According to PBEsol, orthorhombic ordered HgSnS1.5Te0.5 [#47] (remark: doubtful: it includes the strain energy of another functional's geometry) has an energy of formation of -0.22 eV/atom.